{"compound": "cubic perovskite lead zirconate", "method": "DFT (LDA)", "remark": "doubtful", "reciprocal of the direction-averaged inverse hole effective mass [m_e]": 1.622}